DFT results

We ran RPBE-D3//r2SCAN+rVV10 on Al(acac)3 adsorbed on α-cristobalite SiO2(101) with 4.9 single silanols per nm² (coverage 0.61 per nm², intact) (remark: the same calculation in r2SCAN+rVV10 missed its lab check) and found that its adsorption energy (negative if bound) is -1.27 eV.